Calculated properties

gaseous SiF2(OiPr) (name: difluoro(isopropoxo)silicon) was studied in ωB97X-D3(BJ), where its stockholder (Hirshfeld) charge on Si equals 0.48 e, its lowest Hirshfeld (stockholder) charge at any one fluorine centre equals -0.20 e, its maximum Hirshfeld partial charge among the F atoms equals -0.19 e, its Hirshfeld partial charge of the isopropoxo ligand equals -0.08 e, its Hirshfeld spin density on Si equals 0.75 and its integrated spin density on each F atom (Hirshfeld partitioning) equals 0.07.
a (001)-oriented TiO2/HfO2 superlattice in the rutile structure (1 and 3 cation planes in turn, stress-free, space group Cmmm, the ideal rutile cell's axes a ≤ b) was studied in GGA-PBEsol (remark: the same calculation in r2SCAN+rVV10 missed its lab check; undoped rutile TiO2 comes out much too soft), where its a-axis soft-mode frequency equals 169 cm⁻¹, its ω_soft (E ∥ b) equals 169 cm⁻¹, its soft-mode frequency ω_s in the c direction equals 82 cm⁻¹, its ratio of the soft-mode dielectric strength to the ionic permittivity along a equals 0.36, its b-axis soft-mode contribution normalized to the b-axis ionic dielectric constant equals 0.36 and its soft-mode dielectric strength normalised to the sum over all polar phonons (E ∥ c) equals 0.32.
Within rev-vdW-DF2, the reaction Rh(MeCp)* + H* → Rh* + MeCpH* on Rh(111) (MeCpH: 1-methylcyclopentadiene) (remark: this method missed its lab check; the saddle is only one stage's, and another may be higher; DFT didn't follow the whole path) is found to have an activation barrier with respect to the separately adsorbed reactants of 1.19 eV.
Within ωB97M-V//ωB97X-D3(BJ), gaseous InH2(NCMe) (name: (acetonitrile)dihydridoindium) (remark: not checked against measurements) is found to have an adiabatic electron affinity for forming the anion as weakly bound fragments of 1.44 eV.
Within a mean-field microkinetic model on optB88-vdW//rev-vdW-DF2 (worse than guessing on published processes), thermal ALD of Mo3Si on Si-terminated Mo3Si(110) from Mo(N(CH3)2)4, then SiCl4, then H2 (doses: 10 Pa for 2 s then 100 Pa for 10 s then 100 Pa for 10 s, with 5 s purges) (remark: this model missed its lab check; growth from the precursor alone may be false; the model has no sink for the precursor's carbon, so any that stays limits growth; saturation is unsure, as dense layers rebuild the surface; self-limited growth; the precursor alone deposits more if its residues can form a compound; growth that counts as self-limited may still rise with the dose) is found to have a net growth per cycle (GPC) of Mo at 300 °C of 8.0 atoms/nm², a net growth per cycle (GPC) of Si at 300 °C of 2.0 atoms/nm², a net growth per cycle (GPC) of Mo at 400 °C of 4.0 atoms/nm² and a net growth per cycle (GPC) of Si at 400 °C of 1.2 atoms/nm².
Within LDA, Te-substituted HfO2 (monoclinic, P21/c) with a Te cation fraction of 6.25% (stress-free, one quasi-random Hf30Te2O64 cell) (remark: not checked against measurements) is found to have an orientationally averaged ε_∞ of 5.13.
Within GGA-PBEsol, cation-codoped polar orthorhombic HfO2 containing In (6.25% of cation sites) and Nb (6.25% of cation sites) (stress-free, one quasi-random Hf28In2Nb2O64 cell, uniform polarization reversal with oxygen crossing the cation planes, through Pbcm) (remark: the same calculation in r2SCAN+rVV10 missed its lab check; real films switch at far lower fields) is found to have an intrinsic coercive field from the maximum slope of the switching path, forward of 17.5 MV/cm and an E_c (intrinsic, max. path slope, backward) of 17.1 MV/cm.
TiCl4 adsorbed on bare CoSi2(111), ending in a Si-Co-Si trilayer (coverage 0.91 per nm², intact) was studied in r²SCAN+rVV10 (remark: at best metastable, as a reacted form is lower in r2SCAN+rVV10), where its length of the shortest adsorbate-to-surface Ti-Si bond equals 2.89 angstrom, its length of the shortest adsorbate-to-surface Ti-Co bond equals 2.43 angstrom, its length of the shortest adsorbate-to-surface Cl-Si bond equals 2.25 angstrom and its largest adsorption-induced change in Ti-Cl bond length equals 0.299 angstrom.
Within PBEsol on HSE06 geometries, a defect pair of substitutional arsenic and fluorine in an interstitial position (As(Si)–F(i)) in diamond cubic silicon (charge +1, spin 1/2, about Cs symmetry, nucleus: As with 4 Si at 2.39 to 2.42 Å, part of the defect, 2.4 Å from the atom with the most spin) (remark: this charge is never the stable one; probably depends on the cell's size) is found to have a ⁷⁵As nuclear quadrupole coupling constant of -29.4 MHz and a site spin magnetisation (Voronoi-cell integration) of 0.040 electrons.
Within rev-vdW-DF2//r²SCAN+rVV10, the etch step (*O)3Si(CH3) + HCl(g) → (*O)3SiCl + CH4(g) (HCl replacing CH3) on amorphous SiO2 with 4.1 × 10¹⁴ Si-CH3 groups/cm² (at the Si that starts bonded to O at 1.61, O at 1.64, O at 1.66 and C at 1.84 Å, whose 1.84 Å bond breaks, 1.45 nm² cell) (remark: not checked against measurements; may include the release of crowding strain; one patch of a glass that a learned potential made; one site of one small amorphous model) is found to have a net energy change from isolated reactants to isolated products of -0.95 eV, a reaction energy from separated reactants to adsorbed products of -1.17 eV and a desorption energy of the gas-phase product of 0.21 eV.
A surface Hf atom (bonded to 6 O, and to O of the adsorbate; 3.0 Å below the adsorbate-free surface's top heavy atom) beside intact adsorbed MeOH on am-HfO2 with a surface OH concentration of 6.7 per nm² (coverage 0.84 per nm²) was studied in r²SCAN+rVV10 (remark: one small patch, and a learned potential made the glass), where its Hf-O bond length (min) equals 2.05 angstrom, its length of the longest hafnium–oxygen bond equals 2.34 angstrom and its r(Hf_surf–O_ads) equals 2.29 angstrom.
Within r²SCAN on HSE06 geometries, zirconium-site germanium (Ge(Zr)) in baddeleyite (zirconia) (charge -1, spin 1/2, about C1 symmetry, nucleus: O with 1 Ge at 1.84 Å and 2 Zr at 2.07 to 2.17 Å, 1.84 Å from the atom with the most spin) (remark: this charge is never the stable one) is found to have an oxygen-17 quadrupole coupling constant (QCC) of -3.71 MHz and a site spin magnetisation (Voronoi-cell integration) of 0.076 electrons.
Ga0.75Sc0.25N (wurtzite, compensated vacancies, cation sites 4.17% vacant, N sites 4.17% vacant) (stress-free, one quasi-random Ga34Sc12N46 cell, uniform polarization reversal through the layered hexagonal structure) was studied in GGA-PBEsol (remark: the same calculation in r2SCAN+rVV10 missed its lab check; includes an atom's hop to another site; real films switch at far lower fields), where its intrinsic coercive field from the maximum slope of the switching path, forward equals 29.4 MV/cm and its E_c (intrinsic, max. path slope, backward) equals 29.4 MV/cm.
A Zr atom (in C4H14N3Zr; bonded to 3 N, and to 2 N of the surface) of the adsorbed product of the step N-Zr(NMe2)3* + NH3 → N-Zr(NH2)(NMe2)2* + HNMe2 (earlier: Zr(NMe2)4 binds at N-H and loses NMe2 as HNMe2) on (0001) face of beta-Si3N4 bearing 6.0 NH2 and 6.0 NH species per square nanometre (coverage 0.67 per nm²) was studied in PBEsol ΔSCF on r²SCAN+rVV10 geometries (remark: not checked against measurements; the product may have lower forms; less sure for a transition metal in a compound), where its core-level Zr 3d5/2 binding-energy shift (relative to Zr bonded to 4 N in gaseous Zr(NMe2)4) equals -1.08 eV.
The removal of one surface atom as Cu(g) on initially bare Cu(100), after adsorbing 3.9 I per nm² (1.01 nm² cell) was studied in r²SCAN+rVV10 (remark: not checked against measurements; an upper bound), where its lowest-energy removal cost among the sites examined, any ligands taken off the surface equals 4.65 eV.
Al–vacancy pair on the Zr sublattice in Zr3Al in Pm-3m was studied in RPBE + transition-state theory with r²SCAN vibrations (remark: the same calculation in r2SCAN missed its lab check on diffusion in compounds), where its log10 D_d (D_d in cm²/s, diffusivity of the defect itself, T = 300 °C) equals -10.9.
An O atom (neighbours Ga at 1.85 Å (which has 3 O), Ga at 1.87 Å (5 O), Ga at 1.99 Å (6 O); 2.9 Å from the defect) at an O vacancy holding one H (charge 0; as H on metal; the missing O was bonded to 3 Ga; nearest metals Ga at 1.6 Å, Ga at 1.8 Å, Ga at 2.0 Å, Ga at 3.2 Å and Ga at 3.4 Å) in amorphous Ga2O3 was studied in LAK on r²SCAN geometries (remark: not checked against measurements; a learned potential made the glass; this form is never the stable one in HSE06), where its isotropic hyperfine interaction constant of the ¹⁷O nucleus equals -54.2 MHz, its smallest-magnitude principal component of the oxygen-17 hyperfine interaction equals -41.7 MHz, its principal value of A(¹⁷O) with the second-largest magnitude equals -42.0 MHz and its largest-magnitude principal value of the ¹⁷O hyperfine tensor equals -78.8 MHz.
Within PBEsol at r²SCAN's lattice, a defect pair of indium-site tungsten and the oxygen self-interstitial (W(In)–O(i)) in IGZO in P2/m (Ga and Zn ordered in rows, charge +3, C1 symmetry) (remark: further local modes may be missing) is found to have a d(O–O) at the defect of 1.420 angstrom.
Within ωB97X-D3(BJ), gaseous ZrCl4(thf)⁻ (doublet, anion of: tetrachloro(tetrahydrofuran)zirconium) is found to have a maximum Hirshfeld spin population ρ_s(Cl) of 0.05 and a Hirshfeld spin population on the tetrahydrofuran ligand of 0.04.
A Cl atom (bonded to Ru of the surface) of intact adsorbed SnCl4 on pristine RuAl (110) facet (coverage 1.00 per nm²) was studied in r²SCAN ΔSCF on r²SCAN+rVV10 geometries (remark: its lab check passed, but had no case like this; partly dissociated, with a bond stretched by over 18%; at best metastable, as a reacted form is lower), where its chlorine 2p3/2 electron binding energy below the Fermi level after calibration against a single experimental peak equals 197.51 eV.
Within LAK on r²SCAN geometries, a Ga atom (bonded to 5 O; 3.36 Å from the defect) at an O vacancy holding one H (charge +1; as H on metal; the missing O was bonded to 1 In and 2 Ga; nearest metals Ga at 1.7 Å, Ga at 1.9 Å, In at 2.2 Å, Ga at 3.4 Å and In at 3.4 Å) in amorphous In-Ga-Zn oxide (In:Ga:Zn = 1:4:1) (remark: such values missed their lab check; a learned potential made the glass) is found to have a ⁷¹Ga NMR quadrupolar coupling parameter C_Q of -13.3 MHz.
Methylsilane adsorbed on amorphous Si2N2O with 1.7 NH2, 3.4 OH and 3.4 NH per nm² (1.18 nm² cell, gas at 10 Pa) was studied in transition-state theory on rev-vdW-DF2//r²SCAN+rVV10 (remark: not checked against measurements; one patch of a glass that a learned potential made; the slab has a lower form), where its log10 of the fractional coverage of physisorbed or chemisorbed intact molecules in equilibrium with the gas at 250 °C, not counting reactions equals -8.2.
Within PBE0-D3(BJ)/SMD//B3LYP-D4, the H2NCH2CH2NH2-assisted aqueous reaction Si(NH2)2F-NHSiH3 + H2O (Si–N cleavage, silicon nitride cluster model) (3 further explicit waters, etchant at 1 mol/L, a second alternative to the lowest path found, associative path) (remark: this method missed its lab check; ωB97M-V's Si-N barriers are far below those from measured etch rates) is found to have a Gibbs free energy barrier at 25 °C (largest rise from the reactants or any preceding minimum) of 59.3 kJ/mol.
Within r²SCAN+rVV10, a Cl atom (bonded to Ir of the surface) of reacted HCl (split into Cl (on Ir) and H (on Ir)) on Ir(111) with one fcc-bound O atom per four top-layer Ir atoms (2×2 periodicity) (coverage 0.98 per nm²) (remark: other products may be lower) is found to have an interatomic distance of the Cl-Ir bond (adsorbate to substrate) of 2.29 angstrom and a z coordinate relative to the highest non-hydrogen atom of the slab without adsorbate of 1.1 angstrom.